Calculated properties

theta-aluminum oxide [C2/m, #12], complex of an O vacancy defect and a Hf-on-Al substitution, charge 0, spin 1/2, on the Al site with 6 O at a mean 1.93 Å and the O site with 3 Al at a mean 1.79 Å, about Cs symmetry, nucleus: Al with 6 O at 1.86 to 2.02 Å, 3.21 Å from the atom with the most spin, mean of 2 alike; DD-PBE0 on HSE06 geometries (remark: the isotropic part lacks core polarization); isotropic component of the aluminum-27 hyperfine interaction: 10.4 MHz; ²⁷Al dipolar hyperfine coupling b (A_∥ = a_iso + 2b): 0.66 MHz
wurtzite aluminum nitride, complex of a C-on-N substitution and a Be-on-Al substitution, charge +1, spin 1/2, about Cs symmetry, nucleus: Al with 4 N at 1.88 to 1.90 Å, 4.93 Å from the atom with the most spin, mean of 2 alike; PBEsol on HSE06 geometries (remark: this charge is never the stable one; the isotropic part lacks core polarization); isotropic component of the aluminum-27 hyperfine interaction: 8.06 MHz; ²⁷Al dipolar hyperfine coupling b (A_∥ = a_iso + 2b): 1.25 MHz